First-principles data

According to rev-vdW-DF2, CCHCH2CCCH2CH2CHO* + O* -> CCHCH2CCCH2CH2CO* + OH* on Ru (0001) (remark: not checked against measurements) has a reaction energy with each species adsorbed separately of 0.25 eV.